## RbSmO2 [R-3m], V on Sm's site, in the growth that favours it most
r2SCAN with HSE06 band edges results
remark: further charges may be stable
formation energy in the +2 charge state with the Fermi level at the valence band maximum: -3.00 eV
formation energy in the +1 charge state with the Fermi level at the valence band maximum: -0.32 eV
formation energy in the 0 charge state with the Fermi level at the valence band maximum: 2.84 eV
formation energy in the -1 charge state with the Fermi level at the valence band maximum: 6.58 eV

## tetragonal TiFeAs (titanium iron arsenide) [P4/nmm]
r2SCAN results
largest spin-wave velocity: 38 km s⁻¹

## Rb2NaAl6F21 [C2], Si on Al's site, site 4c at 0.19 0.22 0.31, in the growth that favours it most
r2SCAN with HSE06 band edges results
remark: By its imaginary polar vibration the perfect crystal would distort at 0 K, and these numbers are for the undistorted form
formation energy in the +1 charge state with the Fermi level at the valence band maximum: -4.94 eV
formation energy in the 0 charge state with the Fermi level at the valence band maximum: 3.81 eV
formation energy in the -1 charge state with the Fermi level at the valence band maximum: 11.07 eV

## ErPO4 [I41/amd], Mn on Er's site, in the growth that favours it most
r2SCAN with HSE06 band edges results
defect formation energy at mid-gap: -0.57 eV

## interface between a-Ti$_{0.8}$Lu$_{0.2}$O$_{1.9}$ and GaN
r2SCAN results
remark: a learned potential made the glass
gate dielectric density: 4.570 g/cm^3
high-frequency dielectric constant of the insulator: 4.560

## köttigite (Zn$_{3}$(AsO$_{4}$)$_{2}$·8H$_{2}$O), p-type conduction
HSE06 + SOC results
remark: The holes are so heavy that they may hop rather than move in bands, which the calculation assumes
maximum PF/τ at 300 K: 3.7 ×10¹⁰ W/(m K² s)
maximum PF/τ at 600 K: 4.6 ×10¹⁰ W/(m K² s)
maximum PF/τ at 900 K: 5.7 ×10¹⁰ W/(m K² s)

## tetragonal Ba$_{4}$Bi$_{2}$O (barium bismuth oxide) [I4mm], native oxygen interstitial
DD-RSH-CAM results
remark: further charges may be stable
(0/-2) charge transition level above the VBM: 0.19 eV
(0/-2) charge transition level below the CBM: 0.93 eV

## orthorhombic intermetallic CrMnCoGa [Imm2]
r2SCAN + SOC results
m$_{orb}$(Cr) for M ∥ b: -0.009 Bohr magnetons
m$_{orb}$(Mn) for M ∥ b: 0.010 Bohr magnetons
m$_{orb}$(Cr) for M ∥ a: -0.010 Bohr magnetons
m$_{orb}$(Mn) for M ∥ a: 0.012 Bohr magnetons

## Ag2HgGeSe3S [Cm]
GW (G0W0 from HSE06) results
calculated smallest direct band-gap energy E$_{g}$,dir: 1.18 eV
calculated electronic band gap E$_{g}$ with SOC included: 1.17 eV
calculated direct gap E$_{g}$,dir with spin-orbit coupling included: 1.17 eV

## monoclinic ZnBa$_{2}$AsN [P2$_{1}$/m]
HSE06 + SOC results
intrinsic conductivity normalised by the scattering time τ along the axis of highest σ at 600 K: 0.00011 ×10¹⁸ per Ω m s
second-largest eigenvalue of the σ/τ tensor at zero doping and 600 K: 2.9e-05 ×10¹⁸ per Ω m s
σ$_{3}$/τ (undoped, 600 K): 1.2e-05 ×10¹⁸ per Ω m s

## tetragonal intermetallic Ti$_{2}$MnRu [P4/mmm]
r2SCAN results
11 component of the elastic stiffness tensor in Voigt notation: 204 GPa
66 component of the elastic stiffness tensor in Voigt notation: 89.0 GPa

## cubic Ba$_{2}$CaNbO$_{6}$ (barium calcium niobium oxide) [Fm$\bar{3}$m]
HSE06 results
maximum absolute local magnetic moment on O (atomic-sphere integration): 0.18 Bohr magnetons

## tetragonal intermetallic Y$_{5}$Cu$_{2}$Ga [I4/mcm]
r2SCAN results
number of interstitial electrons per formula unit: 0.15

## triclinic Ti$_{2}$O$_{9}$P$_{2}$ [P$\bar{1}$], niobium incorporated on the titanium sublattice, site 2i at 0.28 0.77 0.15, in the growth that favours it most
r2SCAN with HSE06 band edges results
remark: further charges may be stable
formation energy in the +1 charge state with the Fermi level at the valence band maximum: -3.17 eV
formation energy in the 0 charge state with the Fermi level at the valence band maximum: 0.87 eV
formation energy in the -1 charge state with the Fermi level at the valence band maximum: 6.57 eV

## monoclinic Zn$_{3}$Se$_{2}$S [Cc]
r2SCAN results
rms atomic displacement of zinc per Cartesian direction at 298 K: 0.108 Å
rms atomic displacement of selenium per Cartesian direction at 298 K: 0.093 Å
rms atomic displacement of sulfur per Cartesian direction at 298 K: 0.092 Å

## Cs3KAu2O [Immm]
r2SCAN results
absolute value of eQV_zz/h at the gold nucleus: 28.1 MHz
highest Au NQR frequency: 15.0 MHz